We ran PET-OMAD-S (machine-learned potential) on Zr2Ag2Si3Ge (P-4m2) and found that its ΔE_mix vs. P4/nmm ZrAgGe2 and P4/nmm ZrAgSi2 is 7.581 meV per atom.